Computed values

At the r2SCAN level, YPd2In2 (P21/m, no. 11) (remark: metallic, and in good metals electrons carry most of the heat) shows a bulk over shear modulus of 2.68, a longitudinal sound speed of 4.18 km/s, a transverse sound speed of 2.09 km/s, a mean sound speed of 2.34 km/s, a Debye temperature of 252 K and a minimum lattice thermal conductivity of 0.61 W/(m K).
At the r2SCAN level, ScCoRuAl (F-43m, no. 216) (remark: metallic, and in good metals electrons carry most of the heat) shows a bulk over shear modulus of 1.94, a longitudinal sound speed of 5.70 km/s, a transverse sound speed of 3.15 km/s, a mean sound speed of 3.51 km/s, a Debye temperature of 432 K and a minimum lattice thermal conductivity of 1.1 W/(m K).
According to r2SCAN, CaY3Ag4 (P4/mmm, no. 123) (remark: metallic, and in good metals electrons carry most of the heat) has a bulk over shear modulus of 2.37, a longitudinal sound speed of 3.94 km/s, a transverse sound speed of 2.04 km/s, a mean sound speed of 2.29 km/s, a Debye temperature of 236 K and a minimum lattice thermal conductivity of 0.54 W/(m K).
According to r2SCAN, ZnAlSn (P4/nmm, no. 129) (remark: metallic, and in good metals electrons carry most of the heat) has a bulk over shear modulus of 4.05, a longitudinal sound speed of 3.83 km/s, a transverse sound speed of 1.65 km/s, a mean sound speed of 1.87 km/s, a Debye temperature of 206 K and a minimum lattice thermal conductivity of 0.55 W/(m K).
At the r2SCAN+rVV10 level, Y2GeSe (I41/amd, no. 141) (remark: metallic, and in good metals electrons carry most of the heat) shows a bulk over shear modulus of 1.45, a longitudinal sound speed of 5.11 km/s, a transverse sound speed of 3.06 km/s, a mean sound speed of 3.39 km/s, a Debye temperature of 347 K and a minimum lattice thermal conductivity of 0.74 W/(m K).
At the r2SCAN level, Mg2CrPd9 (P4/mmm, no. 123) (remark: metallic, and in good metals electrons carry most of the heat) shows a bulk over shear modulus of 3.07, a longitudinal sound speed of 4.71 km/s, a transverse sound speed of 2.25 km/s, a mean sound speed of 2.53 km/s, a Debye temperature of 305 K and a minimum lattice thermal conductivity of 0.84 W/(m K).
According to r2SCAN, pseudowollastonite-type strontium metasilicate has a bulk over shear modulus of 1.80, a longitudinal sound speed of 6.18 km/s, a transverse sound speed of 3.49 km/s, a mean sound speed of 3.89 km/s, a Debye temperature of 470 K and a minimum lattice thermal conductivity of 1.2 W/(m K).
According to r2SCAN+U, Sr2FeCrO6 (P1) has a bulk over shear modulus of 2.05, a longitudinal sound speed of 6.60 km/s, a transverse sound speed of 3.59 km/s, a mean sound speed of 4.00 km/s, a Debye temperature of 527 K and a minimum lattice thermal conductivity of 1.5 W/(m K).